Calculated properties

Crystal	Space group	Functional	Remark	Bulk modulus [GPa]
Cd2HgSSeTe	C2	PET-OMat-S (machine-learned potential)	-	42
AlGa3Ge4Se4	No. 6	r2SCAN+D3(BJ)	-	37
Pd3Cu2	No. 123	SevenNet-0 (machine-learned potential)	-	159
BaAlP2O8	No. 164	r²SCAN	-	84
RbK2ReO4	I-4	MACE-MPA-0 (machine-learned potential)	-	28
barium zinc oxide (BaZnO2)	No. 152	HISS	-	99
RuCoCu2	No. 123	r²SCAN	doubtful	193
Y2MnGa3	No. 194	PBEsol	-	81
barium metaantimonate (BaSb2O6)	No. 162	MACE-MPA-0 (machine-learned potential)	-	83
Cs2AsF5	I4mm	SevenNet-0+D3(BJ) (machine-learned potential)	-	15
Ti4Ru5Ge	No. 123	PBEsol	-	237
Bi4As4Se8Te3S	No. 6	MACE-MPA-0+D3(BJ) (machine-learned potential)	-	33
Y3Sc2AlN6	No. 12	PET-OMat-S (machine-learned potential)	-	169
Cs2AuCuTeSe	No. 1	r²SCAN	-	14
La2RuCo3	No. 194	PET-OMat-S (machine-learned potential)	-	91
KC2N2I	No. 12	r²SCAN	-	13
OsRuFe2P4	No. 6	SevenNet-0 (machine-learned potential)	doubtful: it relaxed to a cell whose proportions differ from the given one's by over 8%	203
CdHg4Se4Te	No. 119	PET-OMat-S (machine-learned potential)	-	40
CuSbS	Pnma	PBEsol	-	66
TaMn2Ge	No. 123	r²SCAN	-	147
Zn2Hg3SeTe4	No. 5	PET-OMat-S+D3(BJ) (machine-learned potential)	-	44
Ba2MgBi2	Cmc21	PET-MAD-S 1.6 (machine-learned potential)	-	24
ordered GaSe0.5S0.5	No. 8	r2SCAN+D3(BJ)	-	33
potassium manganese trichloride (KMnCl3)	No. 11	PBEsol	not the ground state	13